DFT results

YCu<sub>4</sub>Al<sub>2</sub> [I4/mmm] / r2SCAN meta-GGA / density 6.40 g/cm³ / energy above competing phases 19 meV/atom / cohesive energy 4.21 eV/atom / states at Fermi level 0.37 per eV per atom
Ti<sub>4</sub>AlC<sub>3</sub> [P6<sub>3</sub>/mmc] / r2SCAN meta-GGA / density 4.38 g/cm³ / energy above competing phases -2 meV/atom / cohesive energy 6.56 eV/atom / states at Fermi level 0.23 per eV per atom
Li4MgGe [P6/mmm] / r2SCAN meta-GGA / density 2.11 g/cm³ / energy above competing phases 38 meV/atom / cohesive energy 2.25 eV/atom / states at Fermi level 0.17 per eV per atom
ZrAsTe [Immm] / vdW-DF-cx / density 7.27 g/cm³ / energy above competing phases -38 meV/atom / states at Fermi level 0.10 per eV per atom
AgCoPO<sub>4</sub> [Pnma] / r2SCAN+U+rVV10 / density 5.32 g/cm³ / energy above competing phases 47 meV/atom
LiAsSe<sub>2</sub> [Cc] / r2SCAN+rVV10 / density 4.54 g/cm³ / energy above competing phases -22 meV/atom / cohesive energy 3.16 eV/atom
Sn5Se6 [C2/m] / r2SCAN+rVV10 / density 5.82 g/cm³ / energy above competing phases 91 meV/atom / cohesive energy 3.40 eV/atom / states at Fermi level 0.34 per eV per atom
Sc<sub>4</sub>Se<sub>3</sub>S [Cmmm] / r2SCAN meta-GGA / density 4.72 g/cm³ / energy above competing phases 36 meV/atom / states at Fermi level 0.50 per eV per atom
Li<sub>3</sub>Co<sub>3</sub>Ti<sub>6</sub>O<sub>16</sub> [P2<sub>1</sub>] / r2SCAN meta-GGA / density 4.21 g/cm³ / energy above competing phases 25 meV/atom / cohesive energy 6.03 eV/atom
EuHg<sub>3</sub> [P6<sub>3</sub>/mmc] / r2SCAN meta-GGA / density 12.06 g/cm³ / energy above competing phases -32 meV/atom / cohesive energy 1.37 eV/atom / states at Fermi level 0.57 per eV per atom
Sc3InS6 [I41/amd] / r2SCAN+rVV10 / density 3.23 g/cm³ / energy above competing phases 20 meV/atom / cohesive energy 5.21 eV/atom
NaMo6Se8 [R-3] / GGA-PBEsol / density 6.73 g/cm³ / states at Fermi level 0.62 per eV per atom
Fe<sub>4</sub>AlGe [P3m1] / r2SCAN meta-GGA / density 7.29 g/cm³ / energy above competing phases 100 meV/atom / cohesive energy 4.40 eV/atom / states at Fermi level 0.84 per eV per atom
Te2SeO7 [Pmn21] / r2SCAN meta-GGA / density 4.73 g/cm³ / energy above competing phases 23 meV/atom / cohesive energy 3.58 eV/atom [experiment: density = 4.85 g/cm³ (X-ray diffraction)]
fluorite-type ScH2 [Fm-3m] / r2SCAN meta-GGA / density 2.89 g/cm³ / energy above competing phases -33 meV/atom / cohesive energy 3.64 eV/atom / states at Fermi level 0.22 per eV per atom [experiment: density = 2.851 g/cm³ (X-ray)]
K<sub>3</sub>PO<sub>4</sub> [Pnma] / r2SCAN meta-GGA / density 2.63 g/cm³ / energy above competing phases -186 meV/atom / cohesive energy 4.56 eV/atom [experiment: density = 2.564 g/cm³ (rhombic, specific gravity)]